Computed values

Compound & Symmetry & Case & Functional & Remark & Result \\
\hline
Ta$_5$NbC$_3$Se$_6$ & Cm, No. 8 & - & rVV10 & - & formation energy -0.7 eV per atom \\
FePdSb$_4$ & P2$_1$/c, No. 14 & - & PET-OMat-S (machine-learned potential) & - & formation energy -0.1 eV per atom \\
AuAgIn & I4mm, No. 107 & - & LDA & doubtful: it includes the strain energy of another functional's geometry & formation energy -0.1 eV per atom \\
Sc$_6$ZrSe$_8$ & I4/mmm, No. 139 & substitutional S on the Se site (SSe) (6-fold site), 1 out of 16 & optPBE-vdW & - & substitution energy E$_{sub}$ -0.9 eV \\